{"formula": "Na2Mn3I2Cl6", "sg": "R-3m", "xc": "HSE", "calculated minimum direct band gap [eV]": 4.04, "calculated band gap with SOC [eV]": 3.84}